Computed values

1. ruthenium atom replacing aluminum at the Σ3 [1-10](112) symmetric tilt grain boundary in IrAl of CsCl type, one solute atom per 0.88 nm²: RPBE (remark: not checked against measurements) segregation energy from a substitutional site in bulk IrAl (negative if bound) (most stable site) -1.12 eV